formula & space group & system & functional & vibrational quantum of F for the lower of two modes orthogonal to the reaction coordinate (rigid host) [meV] & higher vibrational energy ħω of F perpendicular to the migration path (host atoms fixed) [meV] \\
\hline
ZrSi2 & Cmcm & F migration by the interstitial mechanism, at the highest saddle for diffusion within the (010) plane, F next to 2 Si and 1 Zr & r²SCAN & 26 & 52 \\